First-principles data

CuZnO2 in C2/m by DFT-r2SCAN => mean distance from the Cu site to its 6 nearest neighbours 2.118 Å